With ωB97M-V//ωB97X-D3(BJ), we obtain for the reactant complex of the gas-phase ligand exchange TaF5 + SiH3N(CH3)2 → Ta(N(CH3)2)F4 + SiH3F (singlet) (remark: not checked against measurements) a H − H(separated reactants) at 298 K of -125.5 kJ/mol. Calculations on the reaction Ru(dmbd)(CO)3 → Ru(dmbd)(CO)2* + CO (Ru(dmbd)(CO)3 = tricarbonyl(2,3-dimethylbutadiene)ruthenium) on β-Si<sub>3</sub>N<sub>4</sub>(0001) with surface group densities of 6.0 nm⁻² (OH) and 6.0 nm⁻² (NH) (1.50 nm² surface unit cell, gas-phase pressure of 10 Pa) with transition-state theory on ωB97M-V//r²SCAN+rVV10 (remark: not checked against measurements; the slab has a lower form; with estimated vibrations) yield an E<sub>A</sub> (Arrhenius) for volatile product desorption at 250 °C of 0.16 eV and a log10 of the rate coefficient for desorption of the gaseous product in s⁻¹ at 250 °C of 11.6.